## gas-phase reaction LaCp2(CF3) → LaCp2 + CF3
a collision-limit estimate on PBE0-D3(BJ) results
remark: not checked against measurements
log10 k_∞ (s⁻¹), upper bound, 200 °C: -15.2
log10 k_∞ (s⁻¹), upper bound, 300 °C: -9.2
log10 k_∞ (s⁻¹), upper bound, 400 °C: -5.0

## Cl/Ge(100)-(2×1) with Cl-Ge-Ge-Cl dimers, etch step (*Ge)2(*GeCl)GeCl + H2O(g) → (*Ge)2GeCl(OH) + *GeHCl (H2O breaking the Ge-Ge dimer bond), 1.28 nm² cell
RPBE//r2SCAN+rVV10 results
remark: r2SCAN+rVV10 missed its lab check on barriers
barrier height ΔE‡ above the adsorbed pre-reaction complex: 1.71 eV